Simulation summary

According to DFT (r2SCAN), hexagonal Ca4Mg3 (P6/mmm) has a calculated VBM–CBM gap of 0.00 eV.
At the DFT (r2SCAN) level, orthorhombic MgZr5Co6 (Immm) shows a calculated VBM–CBM gap of 0.00 eV.
At the hybrid DFT (HSE06) level, tetragonal Li2LaPrO2Se2 (P4mm) (remark: 4f levels left out) shows a calculated VBM–CBM gap of 3.61 eV.
At the hybrid DFT (HSE06) level, LiCaAlF6 (LiCAF) shows a calculated VBM–CBM gap of 10.22 eV. Measurements on LiCaAlF6 (P-31c) find a band gap of 12.65 eV (Li2ZrF6 type).
At the hybrid DFT (HSE06) level, triclinic SiP2O7 (P-1) shows a calculated VBM–CBM gap of 8.03 eV.
At the hybrid DFT (HSE06) level, monoclinic NaAlCr2O8 (C2/m) shows a calculated VBM–CBM gap of 3.57 eV.
According to DFT (r2SCAN), juangodoyite Na2Cu(CO3)2 has a calculated VBM–CBM gap of 1.53 eV.
According to hybrid DFT (HSE06), orthorhombic CaGeS2 (Pmc21) has a calculated VBM–CBM gap of 1.06 eV.
At the hybrid DFT (HSE06) level, BaHf(AsO4)2 (C2/m) shows a calculated VBM–CBM gap of 6.10 eV.
According to hybrid DFT (HSE06), NiSnSe (Pca21) has a calculated VBM–CBM gap of 0.00 eV.
At the hybrid DFT (HSE06) level, orthorhombic CuHgSI (Pna21) shows a calculated VBM–CBM gap of 1.80 eV.
According to r²SCAN+U, BaSrCu2O4 (P4/mmm) has a calculated VBM–CBM gap of 0.57 eV.